First-principles data

Within r2SCAN+D3(BJ), triclinic C4H5BrClN3 [P-1] is found to have a longest distance from Br to its first shell of neighbours of 1.881 Å.

monoclinic WCl3Br [C2/m] (at a pressure of 1 GPa) was studied in r2SCAN+D3(BJ), where its longest distance from Br to its first shell of neighbours equals 2.645 Å and its change in volume equals -4.396 %.

C8H6BrN3O2 [P-1] (+2.4% biaxial strain in the (001) plane) was studied in r2SCAN+D3(BJ), where its longest distance from Br to its first shell of neighbours equals 1.895 Å and its strain normal to the (001) plane equals -1.784 %.

Within r2SCAN+D3(BJ), triclinic AuSe2Br6 [P-1] (at a pressure of 4 GPa) (remark: doubtful) is found to have a longest distance from Br to its first shell of neighbours of 2.570 Å.

C10H4Br4N2 [Cc] (at 4 GPa) was studied in r2SCAN+D3(BJ), where its longest distance from Br to its first shell of neighbours equals 1.896 Å and its change in volume equals -17.20 %.

Within r2SCAN+D3(BJ), triclinic AgSb2Br12 [P-1] (biaxial ε_∥ = -1.2%, (001) plane) is found to have a longest distance from Br to its first shell of neighbours of 2.718 Å and a strain normal to the (001) plane of 1.231 %.

orthorhombic MnRb2Br4 [Fmmm] was studied in DFT (r2SCAN), where its longest distance from Br to its first shell of neighbours equals 2.676 Å.

Within hybrid DFT (HSE06), triclinic FeCuBr2I2 [P1] (biaxial ε_∥ = -2%, (010) plane) is found to have a longest distance from Br to its first shell of neighbours of 2.492 Å and a strain normal to the (010) plane of 1.283 %.

Within HSE06+D3, triclinic C16H4Br4N4 [P-1] is found to have a longest distance from Br to its first shell of neighbours of 1.872 Å.

Within DFT (r2SCAN), orthorhombic PbTlI2Br [Pmmm] (at a pressure of 0.5 GPa) is found to have a longest distance from Br to its first shell of neighbours of 2.855 Å and a change in volume of -2.747 %.